Computed values

Q: What does rev-vdW-DF2 give for 4L MoS2 in the AbA/CaC/AbA/BcB stacking sequence (stacking order: bottom → top, anions: uppercase) (remark: not checked against measurements)?
A: The valence band maximum relative to the vacuum above is -5.621 eV and the conduction band minimum relative to the vacuum above is -4.637 eV.

Q: What does CCSD(T)//ωB97X-D3(BJ) give for gaseous PO (name: phosphorus monoxide) (remark: not checked against measurements)?
A: The vertical ionization energy is 8.39 eV, the adiabatic ionization energy is 8.35 eV, the vertical electron affinity is 0.94 eV, the adiabatic electron affinity is 1.06 eV and the anion vertical detachment energy is 1.12 eV.

Q: What does optB88-vdW//rev-vdW-DF2 give for atomic Cl adsorbed on Ru(0001) precovered with 23.6 B per nm² (1.02 nm² cell) (remark: the same calculation in rev-vdW-DF2 missed its lab check on clean surfaces; the surface itself rearranges; the layer has a lower arrangement that the search missed; the search may have missed a lower arrangement of the layer)?
A: The adsorption energy (negative if bound) is -3.38 eV and the change in adsorption energy from the clean surface (positive if weaker) is 0.56 eV.

Q: What does rev-vdW-DF2 give for an ordered monolayer of the thiol C12H26S (R-SH → RS* + ½ H2, R = dodecyl) on adsorbate-free Rh(111) surface (molecules packed at 5.36 per nm², 1 to a cell)?
A: The number of gauche bonds in the tails is 0 per cell, the mean number of bonds to the surface is 3 per molecule and the mean bond length from the molecule's S to the surface's Rh is 2.45 Å.

Task: estimate the r2SCAN+rVV10 result for GaMe3 adsorbed on TiN(111), with a full layer of NH in the places of the next N (molecular adsorption, coverage 1.08 nm⁻²) (remark: an idealized termination).
Answer: shortest nonbonded distance from adsorbate Ga to surface Ti 3.99 Å

Task: estimate the DD-RSH-CAM result for La on Y's site in cubic Y2O3 in Ia-3 (on the 8a site with 6 O neighbours at a mean 2.28 Å) (remark: this charge state isn't settled).
Answer: distance from the La atom to its nearest neighbour, O (charge -2) 2.40 Å and displacement of the La atom from the lattice site (charge -2) 0.17 Å

Q: What does RPBE//r2SCAN+rVV10 give for the reaction MeSH → SMe* + H* (by S-H scission; MeSH = methanethiol) on bare Cu(111) (0.88 nm² cell) (remark: r2SCAN+rVV10 missed its lab check on barriers)?
A: The activation barrier (from the adsorbed state) is 0.60 eV and the transition-state energy (relative to the separated reactants) is 0.59 eV.

Task: estimate the PBE0-D3(BJ)/SMD//B3LYP-D4 result for the aqueous oxidation of the Si-Si bond of SiH2(OH)-Si(SiH3)2GeH3 (a cluster model of SiGe) by peracetic acid (3 more waters included explicitly, 1 mol dm⁻³ etchant, oxidation proceeds stepwise) (remark: this method missed its lab check; the change with temperature is unreliable).
Answer: log10 of the Eyring rate per bond in s⁻¹ (80 °C, 1 mol/L of etchant) -0.8

Q: What does r2SCAN on r2SCAN+rVV10 geometries give for the reaction Si-O + HF → Si-F + H-O of one molecule with one Si-O bond in amorphous SiO2 (at one 1.63 Å bond picked as typical, with the attacked Si bonded to 4 O, and the leaving O to 2 Si at an angle of 126° to the bond) (remark: the same calculation in r2SCAN+rVV10 missed its lab check on reaction energies; a learned potential made the glass)?
A: The reaction energy (from the free gas and the empty glass, negative if favourable) is 0.36 eV.

Q: What does r2SCAN-D4//PBE0-D3(BJ) give for gaseous Mo(OiPr)4 (remark: a ground state's spin is unsure)?
A: The energy of the singlet relative to the triplet is 13.2 kJ/mol.

Task: estimate the optB88-vdW//rev-vdW-DF2 result for surface decomposition of AlH(CH3)2* to Al(CH3)2* + H* on the Al termination of Al3Ta(110) (remark: the same calculation in rev-vdW-DF2 missed its lab check; the top lies below the separated reactants or products).
Answer: activation barrier from the adsorbed reactant 0.45 eV and energy of the transition state relative to the gas-phase reactant -1.20 eV

Q: What does HSE06 give for the Mg interstitial in alpha-aluminum oxide in R-3c?
A: The distance from the Mg atom to its nearest neighbour, O (charge +2) is 1.95 Å, the distance from the Mg atom to its nearest neighbour, O (charge +1) is 2.01 Å and the distance from the Mg atom to its nearest neighbour, O (charge 0) is 1.97 Å.

Q: What does HSE06 give for S substituting for Se in free-standing monolayer 2H-MoSe2 (remark: a lower bound, as the guest's own compounds aren't counted; not checked against measurements)?
A: The formation energy when neutral (Mo-rich, with S from α-S) is -1.46 eV and the formation energy when neutral (Se-rich, with S from α-S) is -0.30 eV.

Q: What does PBEsol + a wind-force scattering model give for the impurity-diffusion jump of one cobalt atom into a neighboring gold vacancy in cubic Au (gold) in Fm-3m (jump distance 2.92 Å, fractional displacement (0, 0.5, 0.5)) (remark: the same calculation in r2SCAN missed its lab check; rough, as its electronic state may switch along the path; the functionals differ widely)?
A: The electron-wind coefficient K, the wind's effective charge times the resistivity (negative if pushed along the electron flow) (current along the jump) is -205 μΩ cm.

Q: What does HSE06 give for the Pt interstitial in wurtzite gallium(III) nitride in P63mc (M_tot = 0 μ_B at q = +4, M_tot = 1 μ_B at q = +3) (remark: one charge is never the lowest (negative U); the carrier changes its orbital on the way; from an extrapolated curve; such barriers missed their lab check, and real ones can be far lower)?
A: The classical capture barrier from the configuration-coordinate curves (electron capture at charge +4) is 1.32 eV.

Task: estimate the HISS result for the H interstitial paired with a substitutional Sb atom in diamond cubic silicon in Fd-3m (M_tot = 0 μ_B at q = +2, M_tot = 1 μ_B at q = +1) (remark: one charge is never the lowest (negative U); the pair isn't bound at some charges; such values missed their lab check).
Answer: relaxation energy (charge +2, from the geometry of charge +1) 0.08 eV, Huang Rhys factor (charge +2, from the geometry of charge +1) 2.9, effective phonon energy (charge +2, along the +2/+1 configuration coordinate) 28 meV, relaxation energy (charge +1, from the geometry of charge +2) 0.08 eV, Huang Rhys factor (charge +1, from the geometry of charge +2) 2.8 and effective phonon energy (charge +1, along the +2/+1 configuration coordinate) 28 meV

Q: What does r2SCAN give for an O atom (bonded to 2 In and 1 Zn at 1.94 to 2.16 Å) in amorphous InGaZnO4 of low density (5.24 g/cm³) (defect-free, quenched sample 4) (remark: such values missed their lab check; a learned potential made the glass)?
A: The quadrupole coupling C_Q of ¹⁷O is 3.45 MHz and the field-gradient asymmetry η is 0.64.

Task: estimate the r2SCAN result for polar orthorhombic (Pca21) ZrO2 with Ti on 6.25% of the cation sites ((111) film at -2% biaxial strain, one quasi-random Zr30Ti2O64 cell, uniform polarization reversal with the polar and spacer layers swapping roles) (remark: not checked against measurements).
Answer: switching barrier 28.2 meV per formula unit, energy of the reversed state relative to the start, with the dopants left in place 0.0 meV per formula unit and spontaneous polarization (half the charge switched along c) 56.6 μC/cm²

Task: estimate the B2GP-PLYP-D3(BJ)//ωB97X-D3(BJ) result for gaseous RhMe2 (name: dimethylrhodium) (remark: not checked against measurements).
Answer: vertical ionization energy 8.07 eV, vertical electron affinity 1.01 eV, adiabatic electron affinity 1.08 eV and anion vertical detachment energy 1.06 eV

Task: estimate the B2GP-PLYP-D3(BJ)//ωB97X-D3(BJ) result for gaseous LaH (name: lanthanum monohydride).
Answer: electronic energy of the triplet relative to the singlet 0.13 eV

Q: What does optB88-vdW//r2SCAN+rVV10 give for the reaction MeSH → SMe* + H* (by S-H scission; MeSH = methanethiol) on Mo(110) (clean surface) (supercell area of 1.12 nm²) (remark: not checked against measurements)?
A: The reaction energy (from the separated reactants to the adsorbed products) is -3.11 eV.

Q: What does PBEsol give for Li3Tl in Fm-3m (r2SCAN structure)?
A: The ballistic conductance per area (across the (001) plane) is 0.724 ×10¹⁵ S/m², the ballistic conductance per area (across the (110) plane) is 0.718 ×10¹⁵ S/m² and the ballistic conductance per area (across the (111) plane) is 0.734 ×10¹⁵ S/m².

Q: What does PBEsol on rescaled r2SCAN geometries give for a freestanding 0.6-nm-diameter nanowire oriented along the [110] direction of cubic W (tungsten) in Im-3m (periodic cell containing 8 atoms)?
A: The largest atomic magnetic moment is 0.14 μB, the lowest atomic magnetic moment (negative if opposed to the largest) is 0.02 μB and the net sum of the atomic magnetic moments (per 8-atom cell) is 0.64 μB.

Q: What does ωB97M(2)//PBE0-D3(BJ) give for the gas-phase reaction InH3 + NH3 → InH2(NH2) + H2 (remark: not checked against measurements; the barrier from the reactants' complex may be much higher)?
A: The activation enthalpy at 298 K (one step, from separated reactants) is 74.7 kJ/mol.